DFT results

rhombohedral lanthanum nickel manganese oxide by spin Monte Carlo -> net moment as a share of the spins' sum 100 %
CaLaNiFeO6 (space group Pc) by spin Monte Carlo -> net moment as a share of the spins' sum 100 %